Q: What does r²SCAN give for Au interstitial migration in zircon-type ZrSiO₄ (path: the lowest for long-range travel along one line, charge -1) (remark: a rival form or path lies close; not checked against measurements)?
A: The migration volume (positive if pressure raises the barrier) is 1.8 Å³, the slope of the migration barrier with tensile biaxial strain in the (001) plane is -88 meV/%, the slope of the migration barrier with tensile strain under uniaxial stress along [100] (minimum over orientations) is -95 meV/% and the slope of the migration barrier with tensile strain under uniaxial stress along [100] (maximum over orientations) is 10 meV/%.